DFT results

Crystal	Symmetry	Case	Theory	Remark	Result
Ba1 Ga3 Si1	I4mm	Ga_{Si}^0 center, calculated in a cell of 45 atoms	r2SCAN+SOC	-	DOS near E_F (about ±0.4 eV) 0.233 states/eV per atom
Mo3CoNi2Si3	Imm2	(010) surface, 6.1 Å film	DFT (PBEsol)	-	work function φ 4.81 eV
Ag2 Cl3 Rb1	-	thin film exposing the (010) face, with a thickness of about 8 Å, orientation given in the ordered crystal's own axes	HISS	-	theoretical E_g 4.34 eV
PdAuNiSn2	P3m1	Pb substituting for Sn (next to 3 Ni and 3 Pd), 1 in 12	rMS-RPBEl	doubtful: it includes the strain energy of another functional's geometry	ΔE_sub 0.90 eV
Bi1 Rh1 S1	P2_13	Pb_{Bi} center, sublattice concentration 1/8	MACE-MPA-0 (machine-learned potential)	-	ΔE_sub 0.36 eV
Au1 Cu2	I4_1/amd	(001) surface plane, film 5.7 angstroms in thickness	EAM (force field)	-	γ_surf 1.29 J/m²
Ge1 Sb1 V6	Pm-3	-	r2SCAN+D3(BJ)+SOC	-	DOS near E_F (about ±0.4 eV) 1.056 states/eV per atom
Al4 As1 N2 P1	P3m1	V_{N}^0 center (site 2 of 2), calculated in a cell of 32 atoms	DFT (PBEsol)	-	DOS near E_F (about ±0.4 eV) 0.151 states/eV per atom
Co2Al5	P63/mmc	Sn substituting for Al (next to 6 Al and 6 Co), 1 in 20	DFT (PBEsol)	-	DOS near E_F (about ±0.4 eV) 0.300 states/eV per atom
Ni3 Pt5	P4/mmm	Zn_{Ni} center (site 1 of 2), 16.7% Zn-doped	LDA (VWN)	doubtful	M_tot per cell 3.825 μB
Hf1 Po1	P6_3/mmc	(11-20) surface plane, film 9.3 angstroms in thickness	PET-MAD-S 1.6 (machine-learned potential)	-	γ_surf 0.72 J/m²
Cr1 P1 Pd5	P4/mmm	-	MS-PBEl	-	DOS near E_F (about ±0.4 eV) 0.600 states/eV per atom; DOS spin polarization near E_F 67.94 %; maximum site-projected spin moment 3.382 μB